Computed values

Compound	Space group	Theory	Remark	Energy of mixing from Bi and As in the R-3m structure [meV/atom]
Bi₇As	#160	PBEsol+D3(BJ)	doubtful: it includes the strain energy of another functional's geometry	30.76